DFT results

PdAgAuSe (space group C2/m, #12), superlattice with 2/2 periodicity by r2SCAN => Ag–neighbour distance averaged over the 13 closest atoms 3.112 angstrom, Au–neighbour distance averaged over the 13 closest atoms 3.136 angstrom